Simulation summary

La2 P3 Y1 in P-3m1, no. 164 was studied in r2SCAN+rVV10, where its E$_{form}$ equals -1.83 eV/atom.